DFT results

Within PBEsol, PdPtSi (Pm) is found to have a formation energy per atom of -0.7 eV/atom.